DFT results

A Ta(Zr) center (site 1 of 2) in monoclinic Zr3MoRu2Si3 [Cm, #8] (on 1 of 9 sublattice sites) was studied in HSEsol, where its near-Fermi-level density of states (DOS, window half-width ≈ 0.4 eV) equals 0.256 states/eV per atom. Within DFT-r2SCAN, a V(Ir) (q = 0) center in cubic Ir2AuTe4 [Fd-3m, #227] (calculated in a cell of 56 atoms) is found to have a near-Fermi-level density of states (DOS, window half-width ≈ 0.4 eV) of 0.424 states/eV per atom. Within DFT-PBEsol, a neutral Se vacancy (next to 3 Cu and 1 Pd) in PdCu2Se4 [Imma] (28-atom cell) is found to have a near-Fermi-level density of states (DOS, window half-width ≈ 0.4 eV) of 0.597 states/eV per atom. Within r2SCAN+rVV10, a Ni(Cu) center in orthorhombic Ti6RhCu [Fmmm, #69] (on 1 of 4 sublattice sites) is found to have a near-Fermi-level density of states (DOS, window half-width ≈ 0.4 eV) of 1.000 states/eV per atom. Within HISS, hexagonal Zr6MnPb2 [P-62m, #189] is found to have a near-Fermi-level density of states (DOS, window half-width ≈ 0.4 eV) of 0.697 states/eV per atom. Within HSE03, triclinic Ti2NiAs [P-1, #2] is found to have a near-Fermi-level density of states (DOS, window half-width ≈ 0.4 eV) of 0.596 states/eV per atom. tetragonal WPt6Au [P4/mmm, #123] was studied in r2SCAN+SOC, where its near-Fermi-level density of states (DOS, window half-width ≈ 0.4 eV) equals 0.687 states/eV per atom. Within DFT-r2SCAN, a Sn(Ga) center (next to 1 N) in trigonal Ga7AlN5As3 [P3m1, #156] (on 1 of 14 sublattice sites) is found to have a near-Fermi-level density of states (DOS, window half-width ≈ 0.4 eV) of 0.069 states/eV per atom. CrFe4Rh [F-43m] was studied in WC (remark: doubtful), where its near-Fermi-level density of states (DOS, window half-width ≈ 0.4 eV) equals 0.966 states/eV per atom, its spin polarisation in the vicinity of the Fermi level equals 11.00 % and its maximum atom-resolved spin moment equals 2.014 μB. Within optB88-vdW, tetragonal Au3Ag12Cu [P4/mmm, #123] (remark: doubtful) is found to have a near-Fermi-level density of states (DOS, window half-width ≈ 0.4 eV) of 0.287 states/eV per atom. Pb substituting for Sn in LaAg2Sn [P63/mmc] (1 in 8) was studied in DFT-r2SCAN, where its near-Fermi-level density of states (DOS, window half-width ≈ 0.4 eV) equals 0.584 states/eV per atom. monoclinic Y2Sc3SiTe5 [C2/m, #12] was studied in DFT-r2SCAN, where its near-Fermi-level density of states (DOS, window half-width ≈ 0.4 eV) equals 0.296 states/eV per atom and its mixing enthalpy with respect to C2/m Sc5SiTe5 and C2/m Y5SiTe5 equals 20.37 meV per atom. Within DFT-r2SCAN, a Pb(Sn) center in cubic Fe2CoSn [F-43m, #216] (on 1 of 8 sublattice sites) is found to have a near-Fermi-level density of states (DOS, window half-width ≈ 0.4 eV) of 0.712 states/eV per atom, a spin polarisation in the vicinity of the Fermi level of -52.33 %, a net μ_spin per cell of 51.84 μB and a maximum atom-resolved spin moment of 2.970 μB. A W(Sc) center (5-fold site) in monoclinic Sc8Ru2Al [Cm, #8] (on 1 of 24 sublattice sites) was studied in DFT-HSE06, where its near-Fermi-level density of states (DOS, window half-width ≈ 0.4 eV) equals 0.531 states/eV per atom. Ti2AlSn [P4/mmm] was studied in vdW-DF-cx, where its near-Fermi-level density of states (DOS, window half-width ≈ 0.4 eV) equals 0.784 states/eV per atom. A neutral Sn vacancy in NiSnTe4 [P2/m] (24-atom cell) was studied in DFT (LDA), where its near-Fermi-level density of states (DOS, window half-width ≈ 0.4 eV) equals 0.551 states/eV per atom. cubic AgAuSn [F-43m, #216] was studied in DFT-PBEsol, where its near-Fermi-level density of states (DOS, window half-width ≈ 0.4 eV) equals 0.381 states/eV per atom. Al substituting for Si (5-fold site) in Sr2Au4ZnSi3 [C222] (1 in 9) was studied in SOGGA11, where its near-Fermi-level density of states (DOS, window half-width ≈ 0.4 eV) equals 0.390 states/eV per atom. A N(As) (q = 0) center (next to 3 Ga and 1 In) in monoclinic InGa5N4As2 [Cm, #8] (calculated in a cell of 36 atoms) was studied in DFT-HSE06, where its near-Fermi-level density of states (DOS, window half-width ≈ 0.4 eV) equals 0.026 states/eV per atom. Pb substituting for Hf (site 2 of 2) in Hf3Ti2N5 [I4/mmm] (1 in 15) was studied in DFT-PBEsol, where its near-Fermi-level density of states (DOS, window half-width ≈ 0.4 eV) equals 0.388 states/eV per atom. triclinic MgAg2Al2 [P-1, #2] was studied in AM05, where its near-Fermi-level density of states (DOS, window half-width ≈ 0.4 eV) equals 0.276 states/eV per atom. A Sn(Ti) center in tetragonal TiAu2 [I4/mmm, #139] (20% Sn substitution) was studied in DFT-HSE06, where its near-Fermi-level density of states (DOS, window half-width ≈ 0.4 eV) equals 0.237 states/eV per atom, its spin polarisation in the vicinity of the Fermi level equals 5.00 %, its net μ_spin per cell equals 3.982 μB and its maximum atom-resolved spin moment equals 0.922 μB. Cr5Ir4 [I4/mmm] was studied in r2SCAN+rVV10, where its near-Fermi-level density of states (DOS, window half-width ≈ 0.4 eV) equals 1.151 states/eV per atom. O substituting for N in Hf2CN [I41/amd] (1 in 8) was studied in DFT-r2SCAN, where its near-Fermi-level density of states (DOS, window half-width ≈ 0.4 eV) equals 0.213 states/eV per atom. A Ge(Ga) center in tetragonal Ti2Ni4CdGa [P4/mmm, #123] (on 1 of 4 sublattice sites) was studied in DFT-r2SCAN, where its near-Fermi-level density of states (DOS, window half-width ≈ 0.4 eV) equals 0.974 states/eV per atom. Within DFT-PBEsol, an Ir(Y) center in AlB2-type YB2 (on 1 of 8 sublattice sites) is found to have a near-Fermi-level density of states (DOS, window half-width ≈ 0.4 eV) of 0.225 states/eV per atom. Se substituting for P in SrYPt2P2 [P-3m1] (1 in 8) was studied in DFT-PBEsol, where its near-Fermi-level density of states (DOS, window half-width ≈ 0.4 eV) equals 0.303 states/eV per atom. Within DFT-HSE06, a La(Ti) center (14-fold site) in ω-Ti (11.1% La substitution) is found to have a near-Fermi-level density of states (DOS, window half-width ≈ 0.4 eV) of 0.820 states/eV per atom. Within DFT-r2SCAN, monoclinic V3S4 [C2/m, #12] (remark: doubtful: the run may have ended in a false, metastable or unconverged electronic or spin state) is found to have a near-Fermi-level density of states (DOS, window half-width ≈ 0.4 eV) of 0.383 states/eV per atom, a spin polarisation in the vicinity of the Fermi level of 32.86 % and a maximum atom-resolved spin moment of 1.951 μB. trigonal WMoCu2Al8 [P312, #149] was studied in optB86b-vdW, where its near-Fermi-level density of states (DOS, window half-width ≈ 0.4 eV) equals 0.578 states/eV per atom. Si substituting for Ga in Ti2GaN [P63/mmc] (1 in 8) was studied in N12, where its near-Fermi-level density of states (DOS, window half-width ≈ 0.4 eV) equals 0.453 states/eV per atom. Within vdW-DF, a Si(Sb) center in orthorhombic CaPtSb [Pnma, #62] (on 1 of 8 sublattice sites) is found to have a near-Fermi-level density of states (DOS, window half-width ≈ 0.4 eV) of 0.394 states/eV per atom.